PBEsol gives the (110) facet of ZnPd2Ta (space group P4/mmm, No. 123) (6.0 Å film) an electron work function of 4.5 eV.
PBEsol gives Li2MgSiSTe3 (space group Cm, No. 8) a calculated band gap of 1.3 eV.
HSE06+D3(BJ) gives S_Se (site 3 of 4) in ordered PtSe1.6Te0.4 (space group P-3m1, No. 164) (1 in 24) an electronic density of states near the Fermi level (within about 0.4 eV) of 0.226 states/eV per atom.
vdW-DF3-opt1 gives Ni_Co in Cu3CoY4 (space group Pmm2, No. 25) (1 in 4) an electronic density of states near the Fermi level (within about 0.4 eV) of 0.820 states/eV per atom.